First-principles data

Formula	Case	Functional	Result
corundum (Al2O3)	Si(Al)–N(O) pair, charge -2	r2SCAN	atoms-in-molecules (AIM) charge of one aluminum atom 3.0 Å from the defect's center 2.45 e; atoms-in-molecules (AIM) charge of one oxygen atom 3.0 Å from the defect's center -1.65 e; atoms-in-molecules (AIM) charge of one aluminum atom 3.3 Å from the defect's center 2.52 e; atoms-in-molecules (AIM) charge of one oxygen atom 3.5 Å from the defect's center -1.69 e; atoms-in-molecules (AIM) charge of one oxygen atom 3.6 Å from the defect's center -1.67 e
wurtzite AlN	O(N)–Hf(Al) pair, charge 0	r2SCAN	avg. Bader charge (2 Al sites, 2.2 Å from defect center) 2.40 e; atoms-in-molecules (AIM) charge of one aluminum atom 2.4 Å from the defect's center 1.64 e; atoms-in-molecules (AIM) charge of one nitrogen atom 2.5 Å from the defect's center -2.24 e; atoms-in-molecules (AIM) charge of one aluminum atom 2.6 Å from the defect's center 2.42 e; avg. Bader charge (2 N sites, 2.9 Å from defect center) -2.20 e; avg. Bader charge (4 N sites, 3.1 Å from defect center) -2.40 e